Ba4PdO6 (space group R-3c); r2SCAN; field gradient Vzz (O): 13.3 ×10²¹ V/m²; field gradient's asymmetry (O): 0.15; quadrupole coupling size (O): 8.26 MHz; highest NQR line (O): 2.47 MHz
BaSr2Ga2Ge2 (space group Immm); r2SCAN; field gradient Vzz (Ge): 5.32 ×10²¹ V/m²; field gradient's asymmetry (Ge): 0.84; quadrupole coupling size (Ge): 25.2 MHz; highest NQR line (Ge): 3.95 MHz
C14H15BrO4S (space group P-1); r2SCAN+rVV10; field gradient Vzz (S): -20.0 ×10²¹ V/m²; field gradient's asymmetry (S): 0.23; quadrupole coupling size (S): 33.6 MHz; highest NQR line (S): 16.9 MHz; field gradient Vzz (Br): 73.2 ×10²¹ V/m²; field gradient's asymmetry (Br): 0.07
C10H14Cl4N4Zn (space group C2/c); r2SCAN+rVV10; field gradient Vzz (Zn): 1.74 ×10²¹ V/m²; field gradient's asymmetry (Zn): 0.77; quadrupole coupling size (Zn): 5.13 MHz; highest NQR line (Zn): 1.41 MHz
TmNi2Al3 (space group P6/mmm); r2SCAN; field gradient Vzz (Ni): -1.33 ×10²¹ V/m²; field gradient's asymmetry (Ni): 0.66; quadrupole coupling size (Ni): 5.20 MHz; highest NQR line (Ni): 2.78 MHz
MgPd6Te2 (space group P-62m); r2SCAN; field gradient Vzz (Mg): -0.27 ×10²¹ V/m²; field gradient's asymmetry (Mg): 0.00; quadrupole coupling size (Mg): 1.30 MHz; highest NQR line (Mg): 0.391 MHz; field gradient Vzz (Te): 2.84 ×10²¹ V/m²; field gradient's asymmetry (Te): 0.00
C16H12CoN2O4 (space group Cc); r2SCAN+rVV10; field gradient Vzz (Co): -5.45 ×10²¹ V/m²; field gradient's asymmetry (Co): 0.71; quadrupole coupling size (Co): 55.3 MHz; highest NQR line (Co): 11.2 MHz
Y8CoGa2 (space group C2/m); r2SCAN; field gradient Vzz (Co): 0.99 ×10²¹ V/m²; field gradient's asymmetry (Co): 0.61; quadrupole coupling size (Co): 10.0 MHz; highest NQR line (Co): 2.06 MHz; field gradient Vzz (Ga): 2.90 ×10²¹ V/m²; field gradient's asymmetry (Ga): 0.39
La2Ir4SnGe3 (space group P-4m2); r2SCAN; field gradient Vzz (La): 6.89 ×10²¹ V/m²; field gradient's asymmetry (La): 0.16; quadrupole coupling size (La): 34.3 MHz; highest NQR line (La): 7.33 MHz; field gradient Vzz (Sn): -12.3 ×10²¹ V/m²; field gradient's asymmetry (Sn): 0.00
Cs4Ac3BiS8 (space group R-3m); r2SCAN+rVV10; field gradient Vzz (Bi): -4.36 ×10²¹ V/m²; field gradient's asymmetry (Bi): 0.00; quadrupole coupling size (Bi): 44.5 MHz; highest NQR line (Bi): 7.42 MHz; field gradient Vzz (Ac): 18.1 ×10²¹ V/m²; field gradient's asymmetry (Ac): 0.22
La3Cu2Au3 (space group Cmcm); r2SCAN; field gradient Vzz (Cu): 5.86 ×10²¹ V/m²; field gradient's asymmetry (Cu): 0.09; quadrupole coupling size (Cu): 31.2 MHz; highest NQR line (Cu): 15.6 MHz
MgZrZnIn (space group Pmmm); r2SCAN; field gradient Vzz (In): 14.8 ×10²¹ V/m²; field gradient's asymmetry (In): 0.45; quadrupole coupling size (In): 277 MHz; highest NQR line (In): 45.4 MHz
Sc4MgCu2Ag (space group R-3m); r2SCAN; field gradient Vzz (Mg): -0.47 ×10²¹ V/m²; field gradient's asymmetry (Mg): 0.00; quadrupole coupling size (Mg): 2.25 MHz; highest NQR line (Mg): 0.674 MHz; field gradient Vzz (Cu): 0.73 ×10²¹ V/m²; field gradient's asymmetry (Cu): 0.00
Rh4Zn2SnGe (space group P4/mmm); r2SCAN; field gradient Vzz (Rh): 2.33 ×10²¹ V/m²; field gradient's asymmetry (Rh): 0.51; field gradient Vzz (Sn): -5.14 ×10²¹ V/m²; field gradient's asymmetry (Sn): 0.00; field gradient Vzz (Ge): -1.64 ×10²¹ V/m²; field gradient's asymmetry (Ge): 0.00
CsRb3Hg2Sn2 (space group Pm); r2SCAN; field gradient Vzz (Cs): -3.81 ×10²¹ V/m²; field gradient's asymmetry (Cs): 0.03; quadrupole coupling size (Cs): 0.316 MHz; highest NQR line (Cs): 0.068 MHz
Bi3O4F (space group P2/c); r2SCAN; field gradient Vzz (F): 1.47 ×10²¹ V/m²; field gradient's asymmetry (F): 0.08